With DD-PBE0 on HSE06 geometries, we obtain for Sn_Ga-Fe_Ga in beta-gallia (C2/m, #12) (charge +1, spin 5/2, on the Ga site with 6 O at a mean 2.00 Å and the Ga site with 6 O at a mean 2.00 Å, about C1 symmetry, nucleus: Fe with 6 O at 1.93 to 2.18 Å, part of the defect and with the most spin) (remark: transition-metal guests' couplings missed their lab check; the orbital term is left out, and may be large) a ⁵⁷Fe Fermi contact coupling of -21.0 MHz and a ⁵⁷Fe dipolar hyperfine parameter A_dip (A∥ = A_iso + 2A_dip) of 0.10 MHz.
Calculations on Fe_Ga-Al_Ga in gallium(III) nitride (charge 0, spin 5/2, about C1 symmetry, nucleus: Fe with 4 N at 1.96 to 1.97 Å, part of the defect and with the most spin) with HSE06 (remark: transition-metal guests' couplings missed their lab check; the orbital term is left out, and may be large) yield a ⁵⁷Fe Fermi contact coupling of -15.5 MHz and a ⁵⁷Fe dipolar hyperfine parameter A_dip (A∥ = A_iso + 2A_dip) of 0.04 MHz.